DFT results

When a Si atom (bonded to 3 O at 1.56 Å; 2.2 Å from the defect's centre; 4.4 Å into the amorphous SiO2 from the other interface) at an O vacancy (charge +2; 5.2 Å into the amorphous SiO2 from the interface) in a stack of Si3N4 with an overlayer of SiO2 is calculated with HSE06 (remark: one small model of the interface), the ground-state intrinsic atomic orbital (IAO) charge on the silicon atom is 1.91 e.

We ran HSE06 on a Si atom (bonded to 2 O at 1.62 to 1.63 Å and 2 C at 1.79 to 1.89 Å; 2.4 Å from the defect's centre; 0.1 Å into the amorphous SiO2 from the interface) at N on C's site with added H (charge 0; 2.1 Å into the 4H-SiC from the interface) in a stack of SiO2 on (11-20)-oriented SiC (4H polytype) (remark: one small model of the interface) and found that its ground-state intrinsic atomic orbital (IAO) charge on the silicon atom is 1.51 e.

When a Si atom (bonded to 1 H at 1.49 Å, 1 O at 1.63 Å and 2 Si at 2.32 to 2.36 Å; bonded to the added H; 1.1 Å into the Si from the interface) at a regular Si-Si bond with added 2 H (charge 0; 1.0 Å into the Si from the interface) in a stack of Si4O5N2 film on the Si(001) substrate is calculated with HSE06 (remark: one small model of the interface; a bond of the stack has broken), the ground-state intrinsic atomic orbital (IAO) charge on the silicon atom is 0.69 e.

We ran HSE06 on a Si atom (bonded to 1 O at 1.68 Å, 2 Si at 2.34 to 2.46 Å and 1 Ge at 2.44 Å; 1.4 Å from the defect's centre; 0.9 Å into the amorphous SiO2 from the interface) at an O vacancy (charge 0; 1.8 Å into the amorphous SiO2 from the interface) in a stack of film of SiO2 on (001) Si0.75Ge0.25 fully strained to Si (remark: one small model of the interface; the alloy is an ordered stand-in) and found that its ground-state intrinsic atomic orbital (IAO) charge on the silicon atom is 0.46 e.

When a Si atom (bonded to 3 Si at 2.36 to 2.38 Å; 0.0 Å from the defect's centre; 0.5 Å into the Si from the interface) at a Si dangling bond (backed by three Si) (charge -1; 0.5 Å into the Si from the interface) in a stack of (001)Si/SiO2 structure at 1.5% equibiaxial compressive strain is calculated with HSE06 (remark: one small model of the interface), the ground-state intrinsic atomic orbital (IAO) charge on the silicon atom is -0.29 e.

We ran HSE06 on a Si atom (bonded to 4 O at 1.60 to 1.75 Å; 2.7 Å from the defect's centre; 2.7 Å into the amorphous SiO2 from the interface) at an O vacancy (charge +2; 4.3 Å into the amorphous SiO2 from the interface) in a stack of SiO2 on GaN(1-100) (remark: one small model of the interface) and found that its ground-state intrinsic atomic orbital (IAO) charge on the silicon atom is 1.83 e.

When a Si atom (bonded to 3 N at 1.77 to 1.86 Å; 0.0 Å from the defect's centre; 5.2 Å into the amorphous Si3N4 from the interface at the N face (000-1) of Al0.25Ga0.75N) at a Si dangling bond (backed by three N) (charge -1; 5.2 Å into the amorphous Si3N4 from the interface at the N face (000-1) of Al0.25Ga0.75N) in a stack of Si3N4 on polar Al0.25Ga0.75N surfaces is calculated with HSE06 (remark: one small model of the interface), the ground-state intrinsic atomic orbital (IAO) charge on the silicon atom is 0.68 e.

When a Si atom (bonded to 1 O at 1.78 Å and 2 Si at 2.36 to 2.37 Å; 0.0 Å from the defect's centre; 0.3 Å into the Si from the interface) at a Si dangling bond (backed by two Si and one O) (charge -1; 0.3 Å into the Si from the interface) in a stack of HfSiO4 film on the Si(001) substrate is calculated with HSE06 (remark: one small model of the interface), the ground-state intrinsic atomic orbital (IAO) charge on the silicon atom is 0.11 e.

We ran HSE06 on a Si atom (bonded to 3 O at 1.67 to 1.74 Å and 1 Hf at 2.82 Å; 1.3 Å from the defect's centre; 0.7 Å into the amorphous SiO2 from the interface) at an O vacancy (charge 0; 0.6 Å into the amorphous SiO2 from the interface) in a stack of monoclinic HfO2(001) on amorphous SiO2 (remark: one small model of the interface) and found that its ground-state intrinsic atomic orbital (IAO) charge on the silicon atom is 1.09 e.